| Formula | Space group | System | Theory | Electronic density of states near the Fermi level (within about 0.4 eV) [states/eV per atom] |
|---|---|---|---|---|
| Ta4AlC3 | P63/mmc | Zr substituting for Al, 25% Zr | TPSS | 0.361 |
| NV₂Zn | #166 | neutral Zn vacancy, 28-atom cell | DFT (LDA) | 0.684 |